When Ag₂S₃ [Fdd2, orthorhombic] is calculated with HSE06 (remark: doubtful: it includes the strain energy of another functional's geometry), the E_f is 0.00 eV/atom.
When Ca₂FeTaO₆ [P4/mmm, tetragonal] is calculated with HSE06, the total magnetic moment per atom is 0.50 μB/atom.
When Ir₂Sn₂SeS [Pc, monoclinic] (-2.4% (010) biaxial strain) is calculated with HSE06 (remark: doubtful), the reciprocal of the direction-averaged inverse hole effective mass is 0.333 m_e.
When YLu₅Ru₄Ni₂ [I4/mmm, tetragonal] (pressure: 4.5 GPa) is calculated with r2SCAN, the lattice constant a is 4.666 Å, the c is 19.39 Å, the crystallographic density D_x is 11.69 g cm⁻³, the average nearest-neighbor distance is 2.816 Å, the minimum first-shell coordination distance d_min of Lu is 2.793 Å and the longest Lu–X distance (X = first-shell neighbor) is 3.299 Å.
We ran PET-OMat-S (machine-learned potential) on Sc₄Ag₂MgAl [R-3m, rhombohedral] and found that its K_0 is 68 GPa.
We ran HSE06 on SrSnO₃ [Imma, orthorhombic] (uniaxial strain ε = +1.2% along [010]) and found that its lattice constant a is 5.705 Å, its unit-cell edge length b is 8.147 Å, its c is 5.738 Å, its crystallographic density D_x is 6.335 g cm⁻³, its average nearest-neighbor distance is 2.147 Å and its minimum first-shell coordination distance d_min of Sn is 2.049 Å. In experiments on unstrained SrSnO3 (orthorhombic, Pnma), the density is 6.56 g/cm³ (powder, X-ray density).
We ran HSE06 on Ga₄BPAs₄ [Imm2, orthorhombic] (+1% (100) biaxial strain) and found that its longest Ga–X distance (X = first-shell neighbor) is 2.433 Å and its out-of-plane strain normal to (100) is -0.498 %.
When ZrGeSiN₄ [Imma, orthorhombic] (+0.5% (001) biaxial strain) is calculated with r2SCAN, the longest N–X distance (X = first-shell neighbor) is 2.181 Å and the out-of-plane strain normal to (001) is -0.483 %.